Simulation summary

Crystal & Symmetry & Case & Theory & Remark & Substitution energy [eV] \\
\hline
Ti₂ZnN MAX phase & - & P incorporated on the N sublattice (PN), 1 in 8 & HSE06 & - & 3.49 \\
Pt2Al3 & P-3m1 & In substituting for Al (6-fold site), 1 in 27 & HSE06 & doubtful: it includes the strain energy of another functional's geometry & 1.48 \\
Ga₅PAs₃Sb & Cm & S incorporated on the Sb sublattice (SSb), 1 in 5 & PBEsol & doubtful & -0.57 \\
SnSiGe₂ & P-4m2 & C incorporated on the Ge sublattice (CGe) (next to 4 Si), 1 in 16 & PET-OMat-S (machine-learned potential) & - & 1.94 \\